Computed values

According to r2SCAN on r2SCAN+rVV10 geometries, 2H-phase MoSe2 (P63/mmc) with 2.08% Cl-for-Se substitution (dopant concentration 6.7×10²⁰ cm⁻³) (periodically doped bulk layered solid, neutral dopants, cell held at the pristine r2SCAN+rVV10 size and shape, no spin-orbit interaction) (remark: not checked against measurements) has a penetration of the Fermi level into the rigid conduction band of the undoped host filled with as many electrons of 0.132 eV and a rigid-band density of states at the Fermi level of the undoped host at the same electron concentration of 8.1e+21 per eV per cm³.
According to LAK on r2SCAN geometries, O-doped GaN (P63mc, 2.78% of N sites substituted, 1.2×10²¹ cm⁻³) (periodic charge-neutral doping, pristine r2SCAN lattice constants, SOC not included) (remark: not checked against measurements) has a Fermi level position with respect to the conduction band edge (E_F − E_c) of 1.253 eV.